Computed values

* CdSb2 in P-3m1, (0001) surface, 11.0 Å film: GGA-PBEsol work function 5.19 eV
* kieserite-type H$_{2}$MnSeO$_{5}$, neutral Mn vacancy defect (v$_{\mathrm{Mn}}$), 36-atom cell: PBEsol+DMFT (remark: not the ground state) largest lasting moment of a d shell in the paramagnet 4.825 μB, largest instantaneous moment of a d shell 4.842 μB